Computed values

Within r2SCAN, a nanosheet of ordered In0.5Ga0.5S is found to have a calculated band gap of 2.4 eV.
GeSb2S4 (space group R-3m) was studied in MS2 (remark: doubtful: it includes the strain energy of another functional's geometry), where its total energy with respect to the R3m structure equals 106.6 meV/atom.
orthorhombic O4PV (space group Cmcm) (ε_[100] = -1.2%, uniaxial) was studied in PBEsol (remark: not the ground state), where its magnetic moment per atom equals 0.3 μ_B/atom.
Within PBEsol, N8Si3Zr3 (space group R3) is found to have a volume per atom of 12 A^3/atom.